First-principles data

O-covered Ir(111) (0.25 ML, fcc sites, 2×2), surface Ir atom (bonded to 9 Ir, and to O and C of the adsorbate; 1.3 Å below the adsorbate-free surface's top heavy atom) beside reacted Cr(CO)6 (split into C4CrO4 (on Ir), CO2 (with O from the slab, with no bond to the surface) and CO (on Ir)), coverage 0.98 per nm² by r2SCAN+rVV10 (remark: other products may be lower) -> shortest bond length Ir-Ir 2.64 Å, longest bond length Ir-Ir 2.80 Å, bond length Ir-O (to the adsorbate) 2.23 Å, bond length Ir-C (to the adsorbate) 2.53 Å